DFT results

intermetallic Ag$_{4}$Cu$_{3}$ in R-3m, #166, neutral N in an interstitial position, 28-atom cell, Cu-rich | r2SCAN+SOC (remark: doubtful: it includes the strain energy of another functional's geometry) | ΔE$_{f}$ 1.0 eV
intermetallic Zr$_{3}$Au$_{2}$Zn$_{4}$, (001)-oriented slab, about 14 Å thick ({10-11} on the underlying hexagonal axes), with Hg for the outermost Zn | HSE | work function Φ 4.4 eV
silver niobium sulfide Ag$_{3}$NbS$_{4}$ in P-43m, #215, Cd replacing Ag, 1 in 12 | r²SCAN | M$_{tot}$ per cell 1 μB | maximum local spin moment 0.279 μB
intermetallic Y$_{2}$ZnAl in Fm-3m, #225 | vdW-DF3-opt1 | DOS near E$_{F}$ (about ±0.4 eV) 0.677 states/eV per atom